GaAl5Sb6 (Pm); PBEsol; V/N 29.2 Å³/atom